Computed values

compound	symmetry	functional	compression modulus [GPa]
cubic palladium silicide	Fm3̄m	DFT (LDA)	196
tetragonal ordered HfCuGe₀.₅Si₀.₅As	P4̄m2	DFT-PBEsol	138
LiZn2GaS4	I-42m	MACE-MPA-0+D3(BJ) (machine-learned potential)	66
Al4SbAs3	Amm2	MACE-MPA-0 (machine-learned potential)	71